Calculated properties

r2SCAN+D3(BJ) run on Mg6PtGa2 (#189) finished: atomic volume = 18.7 Å3/atom
MACE-MPA-0 (machine-learned potential) run on Sc2C3N6 (#12) finished: atomic volume = 11.5 Å3/atom